{"compound": "hexagonal gallium nitride", "system": "manganese-vacancy pair (MnGa–VGa), charge +2, spin 5/2, about Cs symmetry, nucleus: N with 3 Ga at 1.93 to 1.94 Å, 5.13 Å from the atom with the most spin", "method": "r2SCAN on HSE06 geometries", "remark": "a state with opposed spins is lower; the ground state is unsure; in a test radical the isotropic part was over 25% off the all-electron value", "isotropic ¹⁴N hyperfine coupling a [MHz]": 12.1, "axial ¹⁴N hyperfine coupling b (A∥ = a + 2b) [MHz]": 7.70}
{"compound": "w-aluminum nitride", "system": "aluminum-site gold (AuAl), charge +2, spin 1, about C3v symmetry, nucleus: N with 3 Al at 1.96 Å and 1 Au at 2.07 Å, 3.21 Å from the atom with the most spin", "method": "DD-PBE0 on HSE06 geometries", "isotropic ¹⁴N hyperfine coupling a [MHz]": 1.25, "axial ¹⁴N hyperfine coupling b (A∥ = a + 2b) [MHz]": -1.71, "quadrupole coupling eQVzz/h of ¹⁴N [MHz]": 6.31, "net spin on the atom (in its Voronoi cell) [electrons]": 0.003}
{"compound": "hexagonal boron nitride", "system": "magnesium-hydrogen pair (Mg_B–Hᵢ), at the measured lattice, charge -1, spin 1/2, about Cs symmetry, nucleus: N with 3 B at 1.44 to 1.49 Å, 4.17 Å from the atom with the most spin, mean of 2 alike", "method": "PBEsol on HSE06 geometries", "remark": "this charge is never the stable one", "isotropic ¹⁴N hyperfine coupling a [MHz]": 0.92, "axial ¹⁴N hyperfine coupling b (A∥ = a + 2b) [MHz]": 0.12, "quadrupole coupling eQVzz/h of ¹⁴N [MHz]": 0.41, "net spin on the atom (in its Voronoi cell) [electrons]": 0.002}
{"compound": "HZO (HfZrO₄)", "space_group": "Pc", "system": "nitrogen-yttrium pair (NO–YZr), polar orthorhombic phase, Hf and Zr in alternate (001) planes, charge +3, spin 1/2, on the O site with 1 Hf and 2 Zr at a mean 2.11 Å, about C1 symmetry, nucleus: N with 2 O at 1.33 to 1.35 Å, 2 Hf at 2.25 to 2.72 Å and 1 Y at 2.35 Å, part of the defect and with the most spin", "method": "DD-PBE0 on HSE06 geometries", "isotropic ¹⁴N hyperfine coupling a [MHz]": 27.8, "axial ¹⁴N hyperfine coupling b (A∥ = a + 2b) [MHz]": 33.6, "quadrupole coupling eQVzz/h of ¹⁴N [MHz]": 4.83, "net spin on the atom (in its Voronoi cell) [electrons]": 0.536}
{"compound": "beta-silicon nitride", "system": "boron-titanium pair (BSi–TiSi), charge 0, spin 1/2, about Cs symmetry, nucleus: N with 3 Si at 1.74 to 1.75 Å, 2.82 Å from the atom with the most spin, mean of 2 alike", "method": "PBEsol on HSE06 geometries", "isotropic ¹⁴N hyperfine coupling a [MHz]": 3.77, "axial ¹⁴N hyperfine coupling b (A∥ = a + 2b) [MHz]": 4.52, "quadrupole coupling eQVzz/h of ¹⁴N [MHz]": -1.40, "net spin on the atom (in its Voronoi cell) [electrons]": 0.086}
{"compound": "Si2N2O", "space_group": "Cmc21", "system": "B on Si's site next to B on Si's site, charge -1, spin 1/2, about C1 symmetry, nucleus: N with 1 B at 1.59 Å and 2 Si at 1.71 to 1.73 Å, 2.64 Å from the atom with the most spin", "method": "HSE", "isotropic ¹⁴N hyperfine coupling a [MHz]": 6.15, "axial ¹⁴N hyperfine coupling b (A∥ = a + 2b) [MHz]": 1.80, "quadrupole coupling eQVzz/h of ¹⁴N [MHz]": -2.56, "field-gradient asymmetry η": 0.36, "net spin on the atom (in its Voronoi cell) [electrons]": 0.032, "net s spin on the atom (in its PAW sphere) [electrons]": 0.003}
{"compound": "cubic Y2O3", "space_group": "Ia-3", "system": "F on O's site next to N on O's site, charge -1, spin 1/2, about C1 symmetry, nucleus: N with 4 Y at 2.22 to 2.29 Å, part of the defect, 4.83 Å from the atom with the most spin", "method": "DD-PBE0 on HSE06 geometries", "remark": "this charge is never the stable one", "isotropic ¹⁴N hyperfine coupling a [MHz]": 0.18, "axial ¹⁴N hyperfine coupling b (A∥ = a + 2b) [MHz]": 0.04, "quadrupole coupling eQVzz/h of ¹⁴N [MHz]": -0.58, "net spin on the atom (in its Voronoi cell) [electrons]": 0.000}
{"compound": "ZrSiO4", "space_group": "I41/amd", "system": "F on O's site next to N on O's site, charge -1, spin 1/2, about Cs symmetry, nucleus: N with 1 Si at 1.63 Å and 2 Zr at 2.06 to 2.15 Å, part of the defect, 4.63 Å from the atom with the most spin", "method": "HSE", "remark": "this charge is never the stable one", "isotropic ¹⁴N hyperfine coupling a [MHz]": -0.03, "axial ¹⁴N hyperfine coupling b (A∥ = a + 2b) [MHz]": 0.05, "quadrupole coupling eQVzz/h of ¹⁴N [MHz]": 0.64, "field-gradient asymmetry η": 0.12, "net spin on the atom (in its Voronoi cell) [electrons]": 0.000}
{"compound": "hexagonal La2O3", "space_group": "P-3m1", "system": "N on O's site next to a vacancy of La, charge -3, spin 1/2, on the O site with 6 La at a mean 2.73 Å, about C1 symmetry, nucleus: N with 5 La at 2.42 to 2.77 Å, part of the defect and with the most spin", "method": "DD-PBE0 on HSE06 geometries", "isotropic ¹⁴N hyperfine coupling a [MHz]": 15.7, "axial ¹⁴N hyperfine coupling b (A∥ = a + 2b) [MHz]": 37.0, "quadrupole coupling eQVzz/h of ¹⁴N [MHz]": 5.74, "net spin on the atom (in its Voronoi cell) [electrons]": 0.895}
{"compound": "bixbyite In2O3", "space_group": "Ia-3", "system": "N on O's site next to Zn on In's site, charge +1, spin 1/2, on the In site with 6 O at a mean 2.19 Å, about C1 symmetry, nucleus: N with 1 O at 1.37 Å and 2 In at 2.27 to 2.29 Å, part of the defect and with the most spin", "method": "DD-PBE0 on HSE06 geometries", "isotropic ¹⁴N hyperfine coupling a [MHz]": 29.6, "axial ¹⁴N hyperfine coupling b (A∥ = a + 2b) [MHz]": 34.3, "quadrupole coupling eQVzz/h of ¹⁴N [MHz]": -5.75, "net spin on the atom (in its Voronoi cell) [electrons]": 0.665}
{"compound": "carbon (C)", "space_group": "Fd3̄m", "system": "beryllium-nitrogen pair (BeC–NC), charge +1, spin 1, about C3v symmetry, nucleus: N with 3 C at 1.51 Å and 1 Be at 1.59 Å, part of the defect, 2.75 Å from the atom with the most spin", "method": "r2SCAN on HSE06 geometries", "remark": "in a test radical the isotropic part was over 25% off the all-electron value", "isotropic ¹⁴N hyperfine coupling a [MHz]": -0.47, "axial ¹⁴N hyperfine coupling b (A∥ = a + 2b) [MHz]": -0.10}